First-principles data

formula  symmetry  system  functional  remark  result
non-polar orthorhombic (Pbcn) Hf0.75Zr0.25O2 with Ti on 6.25% of the cation sites  -  stress-free, one quasi-random Hf23Zr7Ti2O64 cell  r2SCAN+rVV10  not checked against measurements  computed bandgap energy (counting any defect levels) 3.99 eV
Cp adsorbates on NiAl(100) with Al termination  -  1.49 nm² cell  r2SCAN+rVV10//rev-vdW-DF2  not checked against measurements; a forced packing, past saturation  adsorbate formation energy averaged over the layer, 5.4 nm⁻², with chemical potentials set by CH4(g) and H2(g) 5.95 eV
α-quartz SiO2  P3221  C on O's site next to interstitial Na, charge 0, spin 1/2, about C1 symmetry, nucleus: C with 3 Si at 1.82 to 1.85 Å, part of the defect and with the most spin  PBEsol on HSE06 geometries  -  isotropic ¹³C hyperfine coupling constant 51.3 MHz; b(¹³C) (where A∥ = a + 2b) 64.6 MHz; net spin within the atom's Voronoi cell 0.771 electrons
fluorinated bixbyite In2O3(111), with 3.4 F per nm²  -  reaction In(CH3COO)2* + F* → In vacancy + InF(CH3COO)2(g) at a top In atom (originally bonded to 3 O and 3 F), 1.78 nm² cell  rev-vdW-DF2//r2SCAN+rVV10  not checked against measurements; a state may be metastable  etch product desorption energy 4.57 eV
non-crystalline In–Ga–Zn oxide with [In]:[Ga]:[Zn] = 2:3:1  -  In atom (with a share of the trapped electrons; neighbours O at 2.17, 2.31 and 2.47 Å; nearest metal Ga at 2.87 Å; 1.45 Å from the defect) at an O vacancy with one H 2.0 Å away (charge -1; as H on metal; the missing O was bonded to 1 In and 2 Ga; the metals nearest to the vacant site are In at 1.5 Å, Ga at 2.0 Å, Ga at 2.6 Å, Zn at 3.3 Å and Ga at 3.4 Å)  r2SCAN ΔSCF  not checked against measurements; a learned potential made the glass; it may ionize in a larger cell; metals trap two of the electrons, and in HSE06 such forms are almost never as stable as charge +1; without the cell's charged background, about 0.2 eV higher per unit of positive charge  In 3d binding energy relative to the average for indium in the defect-free film -0.74 eV
baddeleyite-type hafnium oxide  -  complex formed by a Sc-on-Hf substitution and the O vacancy, charge 0, spin 1/2, on the O site with 3 Hf at a mean 2.08 Å, about C1 symmetry, nucleus: Hf with 7 O at 2.05 to 2.25 Å, 3.38 Å from the atom with the most spin  hybrid DFT (HSE06)  hardly checked against measurements for such a metal; the orbital term is left out, and may be large; the isotropic part lacks core polarization  ¹⁷⁷Hf principal hyperfine coupling constant (smallest in magnitude) 15.5 MHz; ¹⁷⁷Hf principal hyperfine coupling constant (middle by magnitude) 16.1 MHz; ¹⁷⁷Hf A-tensor eigenvalue of largest magnitude 17.0 MHz
(001)-oriented silicon (2×1 surface, bare apart from the active site)  -  band of the bend of SnH bonded to three Si (2 modes per cell) at the reacting site before the step Cl* + H* → HCl(g) (at neighbouring atoms of two dimers in one row (Si-Cl and Sn-H)), 2.4 nm² cell  r2SCAN+rVV10  not checked against measurements  infrared band strength per cell for out-of-plane polarisation 0.2 km/mol
NH3-assisted Si-Ge hydrolysis step in aqueous etching of SiGe (modeled by the SiH(GeH3)(OH)-GeH3 cluster)  -  3 further explicit waters, etchant at 1 mol/L, associative path  ωB97M-V/SMD//B3LYP-D4  this method missed its lab check  reactant complex (RC) electronic energy relative to infinitely separated reactants -44.5 kJ/mol; electronic energy of the first transition state (Si–O bond formation with hydrogen transfer) with respect to the isolated reactants -5.4 kJ/mol; electronic energy change from the separated reactants to the first intermediate (adduct) -27.6 kJ/mol; relative electronic energy of TS2 (Si-Ge scission, separated reactants as zero) -24.7 kJ/mol; ΔE_elec of INT2 (bond broken, new group on the center) vs. separated reactants -57.9 kJ/mol; third-step (H transfer) transition-state electronic energy relative to the reactants at infinite separation -29.1 kJ/mol
single Bi adatom at a close-packed step of V(110)  -  -  transition-state theory on r2SCAN+rVV10 with PBEsol's prefactor  this method missed its lab check on barriers; the search for paths was incomplete; the adatom is metastable, as it's lower once it enters or rearranges the surface  terrace hopping rate per path at 25 °C 5.3e+07 s⁻¹; terrace hopping rate per path at 100 °C 3.8e+08 s⁻¹; terrace hopping rate per path at 250 °C 3.5e+09 s⁻¹; terrace hopping rate per path at 400 °C 1.2e+10 s⁻¹
clean cubic TaN(100) in a distorted geometry  -  surface Ta atom (bonded to 4 N, and to Cl of the adsorbate; 0.1 Å above the adsorbate-free surface's top heavy atom) beside reacted SiCl2 (split into ClSi (on N and Ta) and Cl (on Ta)), coverage 0.65 per nm²  r2SCAN ΔSCF on r2SCAN+rVV10 geometries  its lab check passed, but had no case like this; the thin slab distorts; the surface is metastable, as it has a lower form; includes a rearrangement of the slab; the slab is probably too thin, so it may be 0.4 eV off; other products may be lower  tantalum 4f7/2 core-electron binding energy shift (ΔCEBE) from the same level in the substrate 0.10 eV; initial-state contribution to the Ta 4f7/2 core-level shift relative to the substrate peak 0.01 eV; final-state (screening) contribution to the Ta 4f7/2 binding energy shift from the substrate line 0.09 eV
polar orthorhombic (Pca21) ZrO2 with Nd on 6.25% of the cation sites and compensating vacancies on 1.56% of the O sites  -  (001) film at 0% biaxial strain, one quasi-random Zr30Nd2O63 cell, uniform polarization reversal with the polar and spacer layers swapping roles  DFT-PBEsol  the same calculation in r2SCAN+rVV10 missed its lab check; real films switch at far lower fields  intrinsic coercive field from the maximum slope of the switching path, forward 7.8 MV/cm; Ec,int from the path's maximum slope, backward direction 2.9 MV/cm
alpha-alumina  #167  Hg-on-Al substitution, charge 0, spin 1/2, about C1 symmetry, nucleus: O with 3 Al at 1.83 to 1.96 Å and 1 Hg at 2.28 Å, 2.69 Å from the atom with the most spin  hybrid DFT (HSE06)  -  p-projected spin magnetization within the atom's PAW sphere 0.073 electrons
Re_5 cluster supported on a WS2 monolayer  -  lowest form found, unreacted with the surface  r2SCAN+rVV10  this method missed its lab check; the intact adatom is only metastable; rests on an intact structure that is metastable against reacting with the surface  energy to remove one atom from the cluster as an isolated adatom 4.17 eV
low-density a-InGaZnO4 model with ρ = 5.53 g·cm⁻³  -  In atom (with a share of the trapped electrons; neighbours O at 2.12, 2.18, 2.25 and 2.41 Å; nearest metal In at 2.84 Å; 1.97 Å from the defect) at an O vacancy with one H 2.5 Å away (charge -1; as H on metal; the missing O was bonded to 4 In; the metals nearest to the vacant site are In at 1.9 Å, In at 2.0 Å, In at 2.5 Å, In at 2.7 Å and Ga at 3.6 Å)  DFT (r2SCAN)  a learned potential made the glass; metals trap two of the electrons, and in HSE06 such forms are almost never as stable as charge +1; includes a lasting rearrangement of the glass  increase in s-electron count within the atomic sphere relative to the same atom without the defect 0.13
Se-site NH3 substitutional in a freestanding trigonal-prismatic (2H) WSe2 monolayer  -  -  r2SCAN+rVV10  the same atoms are lower as another defect; not checked against measurements  formation energy when neutral (from N2 gas, H2 gas and solid Se) 1.72 eV
the aqueous oxidation of the Si-Si bond of SiH(SiH3)2-SiH3 (a cluster model of silicon) by HO2⁻  -  4 further explicit waters, etchant at 1 mol/L, multistep oxidation  LC-ωPBE-D3(BJ)/SMD//B3LYP-D4  this method missed its lab check; the change with temperature is unreliable  log₁₀(k_TST/s⁻¹) per bond (80 °C, [etchant] = 1 M) -0.5